Simulation summary

1. (110) Ag7Al3 surface (#25), 9.4 Å thick: r2SCAN average nearest-neighbour interatomic distance 2.758 Å, slab thickness d between the centres of the outermost atoms 7.235 Å, minimum interatomic distance 2.670 Å
2. (001) orthorhombic diantimony trioxide surface (#56), 8.1 Å thick: r2SCAN average nearest-neighbour interatomic distance 1.991 Å, slab thickness d between the centres of the outermost atoms 7.615 Å, minimum interatomic distance 1.951 Å
3. (010) Rb2Cu2HfTe4 surface (#12), 8.3 Å thick: r2SCAN average nearest-neighbour interatomic distance 2.788 Å, slab thickness d between the centres of the outermost atoms 7.181 Å, minimum interatomic distance 2.501 Å
4. (110) In2GeTe surface (#122), 6.8 Å thick: HSE06 average nearest-neighbour interatomic distance 2.710 Å, slab thickness d between the centres of the outermost atoms 5.785 Å, minimum interatomic distance 2.631 Å